Calculated properties

cubic TaTcIrGa (F-43m) | DFT-r2SCAN | D(E_F) with spin-orbit interaction: 0.03 per eV per atom
orthorhombic Mg5Au2 (Ibam) | DFT-r2SCAN | D(E_F) with spin-orbit interaction: 0.35 per eV per atom